DFT results

According to r²SCAN molecular dynamics, the recoil ejection of H from the surface of (0001) surface of β-Si3N4 bearing 6.0 OH and 6.0 NH per nm² (single trajectory, H bonded to 1 surface N atom and 0.69 Å lower than the highest atom, given 5.403 eV of kinetic energy along the outward normal, 1.50 nm² supercell, T = 0 K) has a magnetisation integrated within the H's atomic spheres at t = 1.77 fs of 0.00 μ_B, a magnetisation integrated within the H's atomic spheres at t = 4.14 fs of 0.00 μ_B, a magnetisation integrated within the H's atomic spheres at t = 8.88 fs of 0.32 μ_B, a magnetisation integrated within the H's atomic spheres at t = 15.84 fs of 0.38 μ_B, a magnetisation integrated within the H's atomic spheres at t = 24.07 fs of 0.38 μ_B and a magnetisation integrated within the H's atomic spheres at t = 31.26 fs of 0.38 μ_B.
At the ωB97M-V//ωB97X-D3(BJ) level, the gas-phase oxidative addition RhCl(PF3) + PH3 → RhH(PH2)Cl(PF3) (remark: this method missed its lab check on transition metals' reaction enthalpies; a species has a lower, rearranged form) shows a heat of reaction ΔH at 298 K of -127.0 kJ/mol, a ΔG of reaction at 100 °C and 1 bar of -69.1 kJ/mol, a ΔG of reaction at 200 °C and 1 bar of -53.6 kJ/mol, a ΔG of reaction at 300 °C and 1 bar of -38.3 kJ/mol and a ΔG of reaction at 400 °C and 1 bar of -23.2 kJ/mol.